Relaxed structures from a DFT study of the reaction H2S → SH* + H* (dissociative adsorption) on bare InAs(110)

They can include metastable forms and reference structures, such as a clean host or a free molecule. Learned potentials proposed many of the starting structures, and made any amorphous part.

A slab (As30H2In30S), relaxed in r2SCAN+rVV10 with the first 24 atoms held:
63
Lattice="12.9027 0 0 0 12.1648 0 0 0 25" pbc="T T F"
As 2.15 1.718 6.001
As 6.451 1.719 6
As 10.752 1.718 6.001
As 2.151 7.801 6
As 6.451 7.801 6
As 10.752 7.801 6
In 0 0.429 6.724
In 4.301 0.43 6.723
In 8.601 0.43 6.723
In 0 6.512 6.723
In 4.301 6.512 6.723
In 8.602 6.512 6.723
In 2.15 3.001 8.326
In 6.451 3 8.326
In 10.753 3.001 8.326
In 2.151 9.083 8.326
In 6.451 9.083 8.326
In 10.752 9.083 8.326
As 0 4.536 8.421
As 4.301 4.535 8.42
As 8.602 4.535 8.42
As 0 10.617 8.421
As 4.301 10.618 8.421
As 8.602 10.618 8.421
In 4.299 0.01 10.557
In 8.602 -0.001 10.565
As 2.146 1.553 10.565
As 6.454 1.553 10.566
As 10.751 1.553 10.568
In -0.001 6.075 10.566
In 4.298 6.071 10.564
In 8.606 6.075 10.564
As 2.149 7.623 10.558
As 6.452 7.618 10.553
As 10.754 7.629 10.563
In 12.901 12.163 10.566
As 0.013 4.534 12.712
As 4.3 4.517 12.704
As 8.592 4.535 12.711
As 0.003 10.622 12.713
As 4.296 10.631 12.678
As 8.597 10.62 12.711
In 2.156 2.973 12.823
In 6.448 2.979 12.821
In 10.755 3.014 12.803
In 2.159 9.092 12.778
In 6.435 9.097 12.762
In 10.753 9.096 12.789
In 0.011 0.435 14.415
In 8.604 0.438 14.406
In 4.282 6.498 14.382
In 8.629 6.518 14.394
In 12.901 6.519 14.395
In 4.303 0.283 14.563
As 2.164 1.702 15.137
As 6.447 1.701 15.131
As 10.756 1.721 15.123
As 2.154 7.811 15.113
As 6.443 7.784 15.081
As 10.759 7.822 15.127
H 5.174 9.71 16.157
S 4.354 10.649 16.727
H 5.393 11.283 17.304

A slab (As30H2In30S), relaxed in r2SCAN+rVV10 with the first 24 atoms held:
63
Lattice="12.9027 0 0 0 12.1648 0 0 0 25" pbc="T T F"
As 2.15 1.718 6.001
As 6.451 1.719 6
As 10.752 1.718 6.001
As 2.151 7.801 6
As 6.451 7.801 6
As 10.752 7.801 6
In 0 0.429 6.724
In 4.301 0.43 6.723
In 8.601 0.43 6.723
In 0 6.512 6.723
In 4.301 6.512 6.723
In 8.602 6.512 6.723
In 2.15 3.001 8.326
In 6.451 3 8.326
In 10.753 3.001 8.326
In 2.151 9.083 8.326
In 6.451 9.083 8.326
In 10.752 9.083 8.326
As 0 4.536 8.421
As 4.301 4.535 8.42
As 8.602 4.535 8.42
As 0 10.617 8.421
As 4.301 10.618 8.421
As 8.602 10.618 8.421
In 0.004 0 10.563
In 4.304 0.013 10.551
In 8.601 0.001 10.563
As 2.151 1.556 10.567
As 6.456 1.557 10.568
As 10.755 1.551 10.564
In -0.001 6.071 10.568
In 4.304 6.068 10.57
In 8.601 6.072 10.566
As 2.151 7.617 10.555
As 6.452 7.622 10.56
As 10.752 7.625 10.559
As 0.013 4.534 12.717
As 4.303 4.536 12.727
As 8.591 4.528 12.711
As 0.006 10.615 12.703
As 4.305 10.62 12.66
As 8.602 10.616 12.704
In 2.161 2.985 12.823
In 6.441 2.981 12.827
In 10.755 3.012 12.795
In 2.165 9.09 12.77
In 6.446 9.089 12.779
In 10.755 9.089 12.783
In -0.001 0.432 14.395
In 8.601 0.43 14.399
In 4.308 6.529 14.408
In 8.612 6.518 14.386
In 12.9 6.527 14.392
In 4.297 0.285 14.518
As 2.159 1.687 15.129
As 6.439 1.68 15.133
As 10.752 1.718 15.118
As 2.151 7.821 15.111
As 6.465 7.816 15.116
As 10.753 7.815 15.119
S 4.258 10.59 16.693
H 3.156 11.16 17.215
H 5.073 11.38 17.418

A slab (As30H2In30S), relaxed in r2SCAN+rVV10 with the first 24 atoms held:
63
Lattice="12.9027 0 0 0 12.1648 0 0 0 25" pbc="T T F"
As 2.15 1.718 6.001
As 6.451 1.719 6
As 10.752 1.718 6.001
As 2.15 7.801 6
As 6.451 7.801 6
As 10.752 7.801 6
In 0 0.429 6.724
In 4.301 0.43 6.723
In 8.601 0.43 6.723
In 0 6.512 6.722
In 4.301 6.512 6.723
In 8.602 6.512 6.723
In 2.15 3.001 8.326
In 6.451 3 8.326
In 10.753 3.001 8.326
In 2.151 9.083 8.326
In 6.451 9.083 8.326
In 10.752 9.083 8.326
As 0 4.536 8.421
As 4.301 4.535 8.42
As 8.602 4.535 8.42
As 0 10.617 8.421
As 4.301 10.618 8.421
As 8.602 10.618 8.421
In 4.301 0.011 10.557
In 8.602 -0.001 10.566
As 2.147 1.554 10.565
As 6.455 1.554 10.566
As 10.753 1.552 10.566
In 4.301 6.069 10.567
In 8.604 6.073 10.566
In 12.901 6.074 10.567
As 2.15 7.619 10.555
As 6.452 7.619 10.555
As 10.752 7.628 10.563
In 0 12.163 10.566
As 0.014 4.529 12.711
As 4.301 4.517 12.708
As 8.588 4.529 12.71
As 0.004 10.622 12.713
As 4.301 10.638 12.68
As 8.597 10.622 12.713
In 2.158 2.967 12.828
In 6.443 2.968 12.829
In 10.753 3.011 12.801
In 2.166 9.099 12.763
In 6.436 9.098 12.764
In 10.752 9.097 12.785
In 0.004 0.438 14.414
In 8.597 0.438 14.414
In 4.301 6.5 14.384
In 8.626 6.511 14.391
In 12.878 6.513 14.392
In 4.301 0.273 14.587
As 2.158 1.699 15.143
As 6.443 1.699 15.143
As 10.752 1.723 15.122
As 2.148 7.793 15.087
As 6.454 7.792 15.087
As 10.752 7.825 15.126
H 3.327 9.829 16.231
H 5.276 9.83 16.232
S 4.301 10.655 16.713

A slab (As30H2In30S), relaxed in r2SCAN+rVV10 with the first 24 atoms held:
63
Lattice="12.9027 0 0 0 12.1648 0 0 0 25" pbc="T T F"
As 2.15 1.718 6.001
As 6.451 1.719 6
As 10.752 1.718 6.001
As 2.151 7.801 6
As 6.451 7.801 6
As 10.752 7.801 6
In 0 0.429 6.724
In 4.301 0.43 6.723
In 8.601 0.43 6.723
In 0 6.512 6.723
In 4.301 6.512 6.723
In 8.602 6.512 6.723
In 2.15 3.001 8.326
In 6.451 3 8.326
In 10.753 3.001 8.326
In 2.151 9.083 8.326
In 6.451 9.083 8.326
In 10.752 9.083 8.326
As 0 4.536 8.421
As 4.301 4.535 8.42
As 8.602 4.535 8.42
As 0 10.617 8.421
As 4.301 10.618 8.421
As 8.602 10.618 8.421
As 6.447 1.524 10.53
As 2.148 1.545 10.558
As 10.759 1.541 10.562
In 0.008 6.057 10.575
In 4.294 6.084 10.568
In 8.603 6.088 10.562
As 2.141 7.628 10.56
As 6.449 7.636 10.573
As 10.768 7.618 10.55
In 0.006 12.15 10.576
In 4.282 12.154 10.577
In 8.612 12.161 10.559
In 6.43 3.076 12.665
As 0.031 4.503 12.709
As 8.612 4.539 12.711
As 4.272 4.565 12.739
As 0.016 10.623 12.731
As 8.607 10.565 12.668
As 4.288 10.662 12.72
In 2.181 2.937 12.823
In 10.765 3.007 12.782
In 2.18 9.083 12.793
In 6.396 9.087 12.816
In 10.783 9.064 12.78
In 8.794 0.331 14.369
In 0.018 0.436 14.436
In 0.005 6.5 14.38
In 8.593 6.537 14.387
In 4.283 6.556 14.444
As 6.394 1.349 14.684
In 4.032 12.137 14.898
As 10.778 1.752 15.149
As 2.118 7.823 15.136
As 6.457 7.818 15.147
As 10.759 7.793 15.107
As 2.128 1.746 15.173
H 6.568 2.279 15.864
S 4.349 10.665 16.822
H 3.248 11.132 17.436

A slab (As30H2In30S), relaxed in r2SCAN+rVV10 with the first 24 atoms held:
63
Lattice="12.9027 0 0 0 12.1648 0 0 0 25" pbc="T T F"
As 2.15 1.718 6.001
As 6.451 1.719 6
As 10.752 1.718 6.001
As 2.151 7.801 6
As 6.451 7.801 6
As 10.752 7.801 6
In 0 0.429 6.724
In 4.301 0.43 6.723
In 8.601 0.43 6.723
In 0 6.512 6.723
In 4.301 6.512 6.723
In 8.602 6.512 6.723
In 2.15 3.001 8.326
In 6.451 3 8.326
In 10.753 3.001 8.326
In 2.151 9.083 8.326
In 6.451 9.083 8.326
In 10.752 9.083 8.326
As 0 4.536 8.421
As 4.301 4.535 8.42
As 8.602 4.535 8.42
As 0 10.617 8.421
As 4.301 10.618 8.421
As 8.602 10.618 8.421
As 6.444 1.527 10.532
As 2.146 1.546 10.56
As 10.756 1.543 10.564
In 0.008 6.056 10.574
In 4.292 6.084 10.567
In 8.607 6.088 10.562
As 2.14 7.629 10.56
As 6.45 7.633 10.569
As 10.769 7.619 10.552
In 0.004 12.151 10.576
In 4.281 12.155 10.579
In 8.609 12.162 10.558
In 6.438 3.082 12.666
As 0.031 4.504 12.71
As 8.617 4.547 12.714
As 4.274 4.563 12.735
As 0.013 10.626 12.731
As 8.607 10.57 12.668
As 4.286 10.655 12.72
In 2.183 2.937 12.826
In 10.766 3.008 12.787
In 2.174 9.08 12.794
In 6.4 9.087 12.809
In 10.781 9.067 12.781
In 8.794 0.332 14.376
In 0.023 0.436 14.442
In 0.005 6.499 14.384
In 8.593 6.543 14.396
In 4.282 6.555 14.438
As 6.394 1.352 14.677
In 4.033 12.128 14.894
As 2.118 7.821 15.137
As 6.451 7.821 15.143
As 10.762 7.797 15.11
As 2.136 1.744 15.175
As 10.782 1.753 15.152
H 6.574 2.281 15.857
S 4.359 10.679 16.834
H 3.381 11.288 17.527

A slab (As30H2In30S), relaxed in r2SCAN+rVV10 with the first 24 atoms held:
63
Lattice="12.9027 0 0 0 12.1648 0 0 0 25" pbc="T T F"
As 2.15 1.718 6.001
As 6.451 1.719 6
As 10.752 1.718 6.001
As 2.15 7.801 6
As 6.451 7.801 6
As 10.752 7.801 6
In 0 0.429 6.724
In 4.301 0.43 6.723
In 8.601 0.43 6.723
In 0 6.512 6.722
In 4.301 6.512 6.723
In 8.602 6.512 6.723
In 2.15 3.001 8.326
In 6.451 3 8.326
In 10.753 3.001 8.326
In 2.151 9.083 8.326
In 6.451 9.083 8.326
In 10.752 9.083 8.326
As 0 4.536 8.421
As 4.301 4.535 8.42
As 8.602 4.535 8.42
As 0 10.617 8.421
As 4.301 10.618 8.421
As 8.602 10.618 8.421
As 6.446 1.521 10.529
As 2.148 1.542 10.556
As 10.759 1.541 10.564
In 0.005 6.063 10.571
In 4.292 6.088 10.564
In 8.604 6.089 10.562
As 2.14 7.632 10.562
As 6.448 7.637 10.571
As 10.765 7.623 10.554
In 0.005 12.148 10.578
In 4.282 12.149 10.584
In 8.612 12.16 10.56
In 6.436 3.067 12.667
As 0.029 4.509 12.703
As 8.614 4.54 12.708
As 4.274 4.55 12.718
As 0.015 10.629 12.739
As 8.607 10.572 12.675
As 4.284 10.666 12.739
In 2.174 2.938 12.815
In 10.767 3.008 12.785
In 2.178 9.084 12.798
In 6.396 9.093 12.812
In 10.782 9.069 12.786
In 8.794 0.338 14.38
In 0.025 0.443 14.449
In 0.015 6.496 14.387
In 4.278 6.532 14.422
In 8.613 6.53 14.392
As 6.391 1.353 14.692
In 4.015 12.147 14.915
As 2.131 7.815 15.138
As 6.454 7.788 15.125
As 10.769 7.795 15.113
As 2.126 1.772 15.171
As 10.781 1.76 15.153
H 6.578 2.3 15.856
H 5.12 9.956 16.38
S 4.209 10.788 16.925
